First-principles data

[DFT-HSE06] V_OH defect (one H inside an O vacancy) in a-In-Ga-Sn-O with In:Ga:Sn = 1:1:1 (remark: a learned potential made the glass; not checked against measurements; leaves out levels buried in the valence band; some of its traps are shallow in r2SCAN, and may ionise in a larger cell): site-to-site spread (SD) of the occupied defect Kohn-Sham eigenvalue, charge state -1 = 0.63 eV
[DD-PBE0] interstitial H in amorphous In-Ga-Mg oxide (In:Ga:Mg = 1:1:1) (remark: a learned potential made the glass; not checked against measurements; leaves out levels buried in the valence band; some of its traps are shallow in r2SCAN, and may ionise in a larger cell): standard deviation over sites of the occupied Kohn-Sham defect level, charge -1, hydroxyl beside two trapped electrons = 0.50 eV
[DFT-r2SCAN] an O vacancy holding one H in amorphous In-Sn-Zn oxide (In:Sn:Zn = 1:1:1) (remark: a learned potential made the glass; not checked against measurements; leaves out levels buried in the valence band; some of its traps are shallow in r2SCAN, and may ionise in a larger cell): site-to-site spread (SD) of the occupied defect Kohn-Sham eigenvalue, charge state -1 = 0.23 eV